DFT results

## ordered InTe<sub>0.5</sub>Se<sub>0.5</sub> (R3m, No. 160), 2D form, 2 layers
PBEsol+D3(BJ) results
remark: doubtful
electron affinity: 4.35 eV

## skippenite (Bi<sub>2</sub>Se<sub>2</sub>Te), 2D form, 2 layers
HSE06@PBE results
electron affinity: 4.58 eV

## orthorhombic tridymite (SiO2) (C2221), (110) surface, 8.7 Å film
HSE06@PBE results
electron affinity: 2.60 eV
lab value: SiO2 (amorphous): electron affinity = 0.9 eV (300 K, approximate)

## Li<sub>2</sub>N<sub>2</sub>Sn (P-3m1, No. 164), (10-11) facet, 7.6 Å film
DFT (PBEsol) results
electron affinity: 2.73 eV

## ordered MgSe<sub>0.4</sub>Te<sub>0.6</sub> (C2/m, No. 12), (100) facet, 13.7 Å film
PBEsol+D3 results
electron affinity: 3.99 eV

## YNbO4 (P2/c), (001) surface, 5.3 Å film
DFT (PBEsol) results
electron affinity: 3.17 eV

## BeS<sub>3</sub>Zn<sub>2</sub> (P3m1, No. 156), (11-20) facet, 7.3 Å film
LAK results
electron affinity: 2.80 eV

## GaIn<sub>2</sub>N<sub>3</sub> (Cmc2<sub>1</sub>, No. 36), (100) facet, 10.4 Å film
PBE0@PBE results
electron affinity: 4.33 eV

## O<sub>3</sub>Sc<sub>2</sub> (R3m, No. 160), (11-20) facet, 10.2 Å film
PW91 results
electron affinity: 1.06 eV

## ordered AlAs<sub>0.4</sub>Sb<sub>0.6</sub> (I-4m2, No. 119), (100) facet, 4.2 Å film
DFT (PBEsol) results
electron affinity: 3.87 eV

## rutile O<sub>2</sub>Ti (P4<sub>2</sub>/mnm, No. 136), (110) facet, 16.1 Å film
DFT (LDA) results
electron affinity: 6.00 eV
lab value: O2Ti (rutile, P42/mnm): electron affinity = 4 eV (single crystal, derived from Au barrier height, assuming effective mass 9 m0, Au Schottky barrier)

## ordered Ga<sub>0.4</sub>Al<sub>0.6</sub>As (Cm, No. 8), (11-20) facet, 4.0 Å film
SCAN results
electron affinity: 3.66 eV

## Hf<sub>2</sub>S<sub>6</sub>Zr (C2/m, No. 12), 2D form, 2 layers
vdW-DF-C09 results
electron affinity: 5.32 eV

## 2H-SiC (P63mc), (10-10) surface, 10.7 Å film, hydrogen-capped
PBE+D4 results
electron affinity: 2.24 eV

## 3R-MoSe2 (R3m), sheet, 1 layer
PBE+D3(BJ) results
electron affinity: 3.72 eV

## AlCdInO<sub>4</sub> (R3m, No. 160), (11-20) facet, 5.0 Å film
PBEsol+D3(BJ) results
electron affinity: 4.72 eV